Calculated properties

Within HSE06 hybrid DFT, Pca2₁ ZrO2 with 6.25% Al on cation sites, compensated by vacancies on 1.56% of O sites (0 GPa, Zr30Al2O63 quasirandom supercell, single configuration) (remark: not checked against measurements) is found to have a theoretical band gap (counting any defect levels) of 5.20 eV.

Interstitial Ag in InAl7N8 (Cm) (an ordered alloy) was studied in HSE06 hybrid DFT (remark: a lower state may be missing; a charge may not be stable; a further charge may be stable; this method missed its lab check), where its highest stable charge equals 2 e and its lowest stable charge equals -1 e.

A C_Si center in low quartz (SiO2) (net magnetization 1 μB (q = -1), 0 μB (q = -2)) was studied in HISS (remark: it has rearranged away from the named sites; one charge is never the lowest (negative U); the same atoms are lower as another defect; such values missed their lab check), where its emission width at 0 K (hole capture at charge -2) equals 0.77 eV.

Within r2SCAN on r2SCAN+rVV10 geometries, a free-standing (112) film of 8 cation layers cut from tetragonal (P42/nmc) ZrO2 (indexed on a 3.6 × 3.6 × 5.2 Å cell, with 1 HCl taken up on each face per 37 Å² cell) (remark: not checked against measurements) is found to have an energy of the crystal that it was cut from relative to the bulk monoclinic (P21/c) phase of 79.8 meV per cation.

Within RPBE//rev-vdW-DF2, the dissociation of adsorbed AlHCl into adsorbed AlH and Cl on Rh(111) (remark: a bond is so stretched that an adsorbate may be little more than its pieces; the barrier may be far too high, as the path may not begin at the reactant's lowest pose) is found to have an activation barrier from the adsorbed reactant of 1.21 eV.

an isolated pair of neutral H and C atoms (lowest electronic state found, classical scattering by the repulsive part of the potential, by centre-of-mass energy) was studied in scalar-relativistic ωB97M-V (remark: not checked against measurements), where its momentum-transfer cross section (at 100 eV) equals 0.373 Å², its momentum-transfer cross section (at 300 eV) equals 0.128 Å² and its momentum-transfer cross section (at 1000 eV) equals 0.0279 Å².

The reaction Si-H + H2S → Si-SH + H2 of one molecule with one Si-H bond in a-SiN:H with 20 at.% H (Si44N62H26 model) (one representative scissile bond of 1.48 Å, first coordination shells: 2 H and 2 N around the attacked Si, 1 Si around the leaving H) was studied in transition-state theory on r2SCAN+rVV10 (remark: not checked against measurements; the glass is a bond-switching model; other bonds change too; may be several orders of magnitude too high; no tunnelling or back reaction), where its log10 of the rate per bond in s⁻¹ (in equilibrium with the gas at 1 bar, 25 °C) equals -30.9.

the Σ13 (001) twist grain boundary in fcc Al was studied in r2SCAN + Landauer transport (remark: this method missed its lab check), where its specific resistance equals 0.231 fΩ m², its mean electron reflection probability equals 25.2 % and its Landauer conductance per area equals 1.095 ×10¹⁵ S/m².

wurtzite ZnO with Mg on 50% of the cation sites ((0001) film at +2% biaxial strain, one quasi-random Zn24Mg24O48 cell) was studied in r2SCAN+rVV10 (remark: not checked against measurements), where its static permittivity perpendicular to c (at fixed strain) equals 6.89 and its static permittivity along c (at fixed strain) equals 8.63.

Within detailed balance with unit sticking on RPBE//rev-vdW-DF2, MoF5 adsorbed on the Mo(110) surface (remark: the same calculation in rev-vdW-DF2 missed its lab check on binding energies; some starts fell apart, so it may be short-lived) is found to have a log10 of the desorption rate constant in s⁻¹ (200 °C) of -8.6, a log10 of the desorption rate constant in s⁻¹ (300 °C) of -3.9 and a log10 of the desorption rate constant in s⁻¹ (400 °C) of -0.6.

Within r2SCAN meta-GGA, an O atom (bonded to 1 In, 1 Ga and 1 Zn; to 2 In and 1 Zn without the defect; 2.48 Å from the defect) at an O vacancy holding one H (charge -1; as H on metal; the missing O was bonded to 1 In and 2 Ga; nearest metals Ga at 1.8 Å, In at 2.1 Å, Ga at 2.7 Å, In at 3.2 Å and Zn at 3.3 Å) in In-Ga-Zn oxide (amorphous, 2:1:1 metal atomic ratio) (remark: not checked against measurements; a learned potential made the glass; it may ionize in a larger cell; metals trap two of the electrons, and in HSE06 such forms are almost never as stable as charge +1; includes a lasting rearrangement of the glass; without the cell's charged background, about 0.2 eV higher per unit of positive charge; with the core hole its sign may differ) is found to have an initial-state O 1s binding-energy shift (relative to its element's mean in the defect-free film) of 0.47 eV and an initial-state O 1s binding-energy shift (relative to the same atom without the defect) of 0.51 eV.

Within scalar-relativistic PBE0, an isolated In⁰–Cs⁰ atom pair (pair energy minus the sum of the isolated-atom energies, lowest state found) (remark: not checked against measurements) is found to have an interaction energy (2.4 Å apart) of 1.917 eV, an interaction energy (2.6 Å apart) of 0.697 eV, an interaction energy (2.8 Å apart) of 0.053 eV and an interaction energy (3 Å apart) of -0.258 eV.